Simulation summary

HfZr2Nb2N5 in R3m, at 4 GPa / r²SCAN / ΔV/V: -1.345 %
KScTi2O6 in I-42m, at 6 GPa / GGA-PBEsol / ΔV/V: -2.921 %
TaTiC2 in P4/mmm, at p = 10 GPa / GGA-PBEsol / ΔV/V: -3.006 %
PbGe2C in P3m1, at 1.5 GPa / rev-vdW-DF2 / ΔV/V: -2.127 %
PbSnHf2O6 in P4/mmm, at p = 9 GPa / GGA-PBEsol / ΔV/V: -4.389 %
PbMg3S4 in R3m, at p = 4.5 GPa / GGA-PBEsol / ΔV/V: -7.418 %
PbSiP2 in R3m, at p = 2 GPa / PBE+D3(BJ) (remark: doubtful: the k-mesh, or the interpolation on it, may be too coarse) / ΔV/V: -5.283 %
ordered LiTa0.5Nb0.5O3 in P4/m, at p = 2 GPa / GGA-PBEsol / ΔV/V: -1.265 %